Q: What does LDA give for the neutral Au self-interstitial (Au_i) in Y2Pt3AuAl4 [P-4m2] (30 atoms/cell)?
A: The density of states within about 0.4 eV of the Fermi level is 0.513 states/eV per atom.

Q: What does r2SCAN+rVV10 give for Sr2PdCuAs2 [P-6m2] (remark: doubtful)?
A: The density of states within about 0.4 eV of the Fermi level is 0.259 states/eV per atom.

Q: What does r2SCAN give for Mo3RuN4 [P-6m2]?
A: The density of states within about 0.4 eV of the Fermi level is 0.545 states/eV per atom.

Q: What does r2SCAN give for Lu replacing Y (Lu_Y) in Mg3YPd4 [P4/mmm] (1 in every 4 substituted)?
A: The density of states within about 0.4 eV of the Fermi level is 0.377 states/eV per atom.

Task: estimate the r2SCAN+SOC result for Ta substituting for W (next to 6 Ti and 8 W) in Ti2W5 [R-3m] (2.86% Ta).
Answer: density of states within about 0.4 eV of the Fermi level 0.837 states/eV per atom

Task: estimate the HSE06 result for Sb replacing P (Sb_P) in Sc2PAs [R-3m] (1 in every 13 substituted).
Answer: density of states within about 0.4 eV of the Fermi level 0.095 states/eV per atom

Q: What does r2SCAN+rVV10 give for Ni replacing Pd (Ni_Pd) in Y2PdAs2 [P6_3mc] (1 in every 8 substituted)?
A: The density of states within about 0.4 eV of the Fermi level is 0.199 states/eV per atom.

Task: estimate the HSE06 result for ZrNbRu2 [P4/mmm].
Answer: density of states within about 0.4 eV of the Fermi level 0.679 states/eV per atom

Task: estimate the LDA result for the neutral Ni vacancy (V_Ni) in Hf3Fe2Ni [P4/mmm] (24 atoms/cell).
Answer: density of states within about 0.4 eV of the Fermi level 0.809 states/eV per atom

Task: estimate the r2SCAN+SOC result for vanadium replacing Nb in Nb4BSi [P4/mcc] (1 in every 16 substituted) (remark: doubtful: the cells may differ in a second way, such as a distortion that only some of them made, so their differences needn't come from the stated change).
Answer: density of states within about 0.4 eV of the Fermi level 0.489 states/eV per atom

Task: estimate the PBEsol result for ScNbFeSiGe [Cm].
Answer: density of states within about 0.4 eV of the Fermi level 0.745 states/eV per atom and energy of mixing from ScNbFeSi2 and ScNbFeGe2 in the C2/m structure 3.159 meV/atom

Q: What does LDA give for a neutral Mg-on-Co antisite (Mg_Co) in MgRhCoSi [F-43m] (32 atoms/cell)?
A: The density of states within about 0.4 eV of the Fermi level is 0.452 states/eV per atom.

Q: What does HSE06 give for La2CoCuO6 [R-3]?
A: The density of states within about 0.4 eV of the Fermi level is 0.001 states/eV per atom and the largest spin moment on one atom is 1.016 μB.

Q: What does PBEsol give for a neutral Si-on-Ge antisite (Si_Ge) (4-fold site) in GeSiC3 [Cm] (30 atoms/cell)?
A: The density of states within about 0.4 eV of the Fermi level is 0.135 states/eV per atom.

Task: estimate the HSE06 result for P substituting for F in Sr5Pb3F [Fmmm] (1 in 4) (remark: doubtful: a label or description may not fit the structure that was computed).
Answer: density of states within about 0.4 eV of the Fermi level 0.448 states/eV per atom

Task: estimate the r2SCAN result for the neutral Mn vacancy (V_Mn) in MnFe4Co2Ni [I4/mmm] (32 atoms/cell).
Answer: density of states within about 0.4 eV of the Fermi level 0.679 states/eV per atom, spin polarisation near the Fermi level -57.11 %, net spin moment of the cell 74.59 μB and largest spin moment on one atom 3.212 μB